DFT results

## Sr2YBiO2Te3 in Cm, -2.4% biaxial strain in the (001) plane
DFT (PBEsol) results
calculated energy band gap: 1.48 eV

## RuInF6 in R-3m
PBEsol+SOC results
remark: not the ground state
largest single-site spin moment (m_max): 1.988 Bohr magnetons
largest orbital moment magnitude on any atom: 0.035 Bohr magnetons

## CdZn3GeO6 in R3m
HSE06 hybrid DFT results
calculated smallest direct gap: 1.289 eV

## TiCo2Al2 in R3m
DFT (PBEsol) results
electronic density of states near the Fermi level (within about 0.2 eV): 0.952 states/eV per atom
spin polarization around the Fermi energy: -21.44 %
largest single-site spin moment (m_max): 0.690 Bohr magnetons